{"formula": "amorphous InGaO_x (In/Ga = 2/1)", "case": "O atom (bonded to 2 In and 1 Ga at 2.01 to 2.11 Å), pristine, quenched model 3", "xc": "HSE06 on r2SCAN geometries", "remark": "such values missed their lab check; a learned potential made the glass", "quadrupole coupling C_Q of ¹⁷O [MHz]": 3.69}
{"formula": "amorphous In-Ga-Zn-O (In:Ga:Zn = 2:3:1)", "case": "O atom (bonded to 2 In and 2 Ga at 1.86 to 2.29 Å), pristine, quenched model 7", "xc": "r2SCAN", "remark": "such values missed their lab check; a learned potential made the glass", "quadrupole coupling C_Q of ¹⁷O [MHz]": 3.45, "field-gradient asymmetry η": 0.40}
{"formula": "amorphous InZnO_x (In/Zn = 5/1)", "case": "O atom (bonded to 2 In and 2 Zn at 2.00 to 2.50 Å), pristine, quenched model 7", "xc": "r2SCAN", "remark": "such values missed their lab check; a learned potential made the glass", "quadrupole coupling C_Q of ¹⁷O [MHz]": 2.65, "field-gradient asymmetry η": 0.54}
{"formula": "amorphous GaZnO_x (Ga/Zn = 1/5)", "case": "O atom (bonded to 4 Zn; 3.39 Å from the defect) at an O vacancy holding one H (charge +1; as H on metal; the missing O was bonded to 1 Ga and 2 Zn; nearest metals Ga at 1.7 Å, Zn at 1.9 Å, Zn at 2.1 Å, Ga at 3.2 Å and Zn at 3.2 Å)", "xc": "r2SCAN", "remark": "such values missed their lab check; a learned potential made the glass; the sign means little, as η is near 1", "quadrupole coupling C_Q of ¹⁷O [MHz]": 2.53, "field-gradient asymmetry η": 0.98}
{"formula": "amorphous In-Ga-Zn-O (In:Ga:Zn = 3:2:1)", "case": "O atom (bonded to 3 Ga; 2.90 Å from the defect) at an O vacancy holding one H (charge -1; as H on metal; the missing O was bonded to 2 In and 2 Ga; nearest metals Ga at 1.6 Å, In at 2.1 Å, Ga at 2.2 Å, In at 2.8 Å and Zn at 3.4 Å)", "xc": "r2SCAN", "remark": "such values missed their lab check; a learned potential made the glass; it may ionize in a larger cell; metals trap two of the electrons, and in HSE06 such forms are almost never as stable as charge +1", "quadrupole coupling C_Q of ¹⁷O [MHz]": 6.04, "field-gradient asymmetry η": 0.28}
{"formula": "amorphous GaZnO_x (Ga/Zn = 1/1)", "case": "O atom (bonded to 2 Ga and 1 Zn; 3.24 Å from the defect) at interstitial H (charge +1; as a hydroxyl; nearest metals Ga at 2.4 Å, Zn at 2.6 Å, Zn at 2.6 Å, Ga at 2.6 Å and Zn at 2.7 Å)", "xc": "r2SCAN", "remark": "such values missed their lab check; a learned potential made the glass", "quadrupole coupling C_Q of ¹⁷O [MHz]": 5.38, "field-gradient asymmetry η": 0.38}
{"formula": "amorphous Ga-Zn oxide (Ga:Zn = 2:1)", "case": "O atom (bonded to 2 Ga and 1 Zn; 3.52 Å from the defect) at interstitial H (charge -1; as a hydroxyl; nearest metals Ga at 2.4 Å, Ga at 2.6 Å, Ga at 2.9 Å, Zn at 3.0 Å and Ga at 3.1 Å)", "xc": "LAK on r2SCAN geometries", "remark": "such values missed their lab check; a learned potential made the glass; metals trap two of the electrons", "quadrupole coupling C_Q of ¹⁷O [MHz]": 4.35}
{"formula": "amorphous In-Ga-Zn-O (In:Ga:Zn = 2:1:3)", "case": "O atom (of a hydroxyl; neighbours Zn at 2.07 Å (which has 4 O), In at 2.18 Å (6 O), In at 2.38 Å (5 O); H at 0.972 Å; 0.97 Å from the defect) at interstitial H (charge -1; as a hydroxyl; nearest metals Zn at 2.5 Å, In at 2.5 Å, Zn at 2.5 Å, Zn at 2.6 Å and In at 2.7 Å)", "xc": "HSE06 on r2SCAN geometries", "remark": "such values missed their lab check; a learned potential made the glass; it may ionize in a larger cell; metals trap two of the electrons, and in HSE06 such forms are almost never as stable as charge +1", "quadrupole coupling C_Q of ¹⁷O [MHz]": -6.00, "field-gradient asymmetry η": 0.29}
{"formula": "amorphous InZnO_x (In/Zn = 1/2)", "case": "O atom (bonded to 1 In and 3 Zn; 3.56 Å from the defect) at interstitial H (charge -1; as a hydroxyl; nearest metals Zn at 2.5 Å, Zn at 2.7 Å, In at 2.8 Å, Zn at 2.8 Å and In at 3.1 Å)", "xc": "LAK on r2SCAN geometries", "remark": "such values missed their lab check; a learned potential made the glass; it may ionize in a larger cell; metals trap two of the electrons, and in HSE06 such forms are almost never as stable as charge +1; includes a lasting rearrangement of the glass; the sign means little, as η is near 1", "quadrupole coupling C_Q of ¹⁷O [MHz]": -2.79}
{"formula": "am-InGaZnO4", "case": "O atom (bonded to 2 In and 1 Ga; 3.88 Å from the defect) at an O vacancy holding one H (charge -1; as H on metal; the missing O was bonded to 2 In, 1 Ga and 1 Zn; nearest metals In at 1.8 Å, Zn at 1.9 Å, Ga at 2.3 Å, In at 2.6 Å and Zn at 3.0 Å)", "xc": "LAK on r2SCAN geometries", "remark": "such values missed their lab check; a learned potential made the glass; it may ionize in a larger cell; metals trap two of the electrons, and in HSE06 such forms are almost never as stable as charge +1", "quadrupole coupling C_Q of ¹⁷O [MHz]": 4.78}
{"formula": "amorphous InGaO_x (In/Ga = 1/5)", "case": "O atom (bonded to 3 Ga; 3.40 Å from the defect) at interstitial H (charge -1; as H on metal; nearest metals Ga at 1.7 Å, In at 1.8 Å, Ga at 2.3 Å, In at 2.8 Å and Ga at 3.6 Å)", "xc": "r2SCAN", "remark": "such values missed their lab check; a learned potential made the glass; usually not the lowest form at this charge", "quadrupole coupling C_Q of ¹⁷O [MHz]": 6.01, "field-gradient asymmetry η": 0.36}
{"formula": "amorphous InZnO_x (In/Zn = 1/5)", "case": "O atom (neighbours Zn at 1.95 Å (which has 4 O), Zn at 2.02 Å (4 O), Zn at 2.03 Å (4 O), Zn at 2.34 Å (3 O); 2.5 Å from the defect) at an O vacancy holding one H (charge -1; as H on metal; the missing O was bonded to 1 In and 3 Zn; nearest metals Zn at 1.7 Å, Zn at 1.9 Å, In at 2.1 Å, Zn at 2.6 Å and Zn at 2.9 Å)", "xc": "LAK on r2SCAN geometries", "remark": "such values missed their lab check; a learned potential made the glass; it may ionize in a larger cell; metals trap two of the electrons, and in HSE06 such forms are almost never as stable as charge +1", "quadrupole coupling C_Q of ¹⁷O [MHz]": 4.62, "field-gradient asymmetry η": 0.40}
{"formula": "amorphous In-Ga-Zn-O (In:Ga:Zn = 5:1:3)", "case": "O atom (bonded to 2 In and 2 Zn; 3.98 Å from the defect) at an O vacancy with one H 2.5 Å away (charge -1; as H on metal; the missing O was bonded to 2 In, 1 Ga and 1 Zn; the metals nearest to the vacant site are In at 1.8 Å, In at 1.9 Å, In at 2.7 Å, In at 3.3 Å and Ga at 3.6 Å)", "xc": "LAK on r2SCAN geometries", "remark": "such values missed their lab check; a learned potential made the glass; it may ionize in a larger cell; metals trap two of the electrons, and in HSE06 such forms are almost never as stable as charge +1", "quadrupole coupling C_Q of ¹⁷O [MHz]": -1.76}
{"formula": "amorphous Ga-Zn oxide (Ga:Zn = 5:1)", "case": "O atom (bonded to 3 Ga; 2.71 Å from the defect) at an O vacancy holding one H (charge -1; as H on metal; the missing O was bonded to 3 Ga; nearest metals Ga at 1.8 Å, Ga at 1.8 Å, Ga at 1.9 Å, Zn at 3.6 Å and Ga at 3.6 Å)", "xc": "LAK on r2SCAN geometries", "remark": "such values missed their lab check; a learned potential made the glass; metals trap two of the electrons", "quadrupole coupling C_Q of ¹⁷O [MHz]": 4.85}
{"formula": "amorphous In-Ga-Zn-O (In:Ga:Zn = 1:4:1)", "case": "O atom (bonded to 1 In, 1 Ga and 1 Zn; 3.09 Å from the defect) at interstitial H (charge -1; as a hydroxyl; nearest metals Ga at 2.3 Å, Zn at 2.6 Å, Ga at 2.6 Å, In at 2.8 Å and Zn at 2.9 Å)", "xc": "r2SCAN", "remark": "such values missed their lab check; a learned potential made the glass; metals trap two of the electrons, and in HSE06 such forms are almost never as stable as charge +1; includes a lasting rearrangement of the glass", "quadrupole coupling C_Q of ¹⁷O [MHz]": 4.37, "field-gradient asymmetry η": 0.32}
{"formula": "am-Ga2O3", "case": "O atom (bonded to 3 Ga; 3.55 Å from the defect) at interstitial H (charge -1; as a hydroxyl; nearest metals Ga at 2.4 Å, Ga at 2.5 Å, Ga at 2.6 Å, Ga at 2.6 Å and Ga at 2.9 Å)", "xc": "r2SCAN", "remark": "such values missed their lab check; a learned potential made the glass; metals trap two of the electrons; includes a lasting rearrangement of the glass", "quadrupole coupling C_Q of ¹⁷O [MHz]": 4.74, "field-gradient asymmetry η": 0.26}